When Ti-site Hf (HfTi) in orthorhombic Ta1 Ti1 W4 in #65 (on 1 of 6 sublattice sites) is calculated with HSE03, the DOS near E_F (about ±0.4 eV) is 0.618 states/eV per atom.